Calculated properties

O4 Ru1 V1 in P2$_{1}$/c, (001) biaxial strain, ε = +2% / DFT (PBEsol) / longest Ru–X distance (X = first-shell neighbor): 2.012 Å / out-of-plane strain ε$_{⊥}$ for the (001) orientation: -1.749 %
RuCoPtSi6 in Imm2 / DFT (PBE) / longest Ru–X distance (X = first-shell neighbor): 2.457 Å
SRO (SrRuO$_{3}$) in Imma, (001) biaxial strain, ε = -0.75% / DFT (PBE) / longest Ru–X distance (X = first-shell neighbor): 2.006 Å / out-of-plane strain ε$_{⊥}$ for the (001) orientation: 0.635 %
Ga1 P1 Ru2 in P2$_{1}$, under uniaxial strain of -2% in the [001] direction / DFT (PBEsol) / longest Ru–X distance (X = first-shell neighbor): 2.504 Å / mean lateral strain ε$_{lat}$: 0.739 %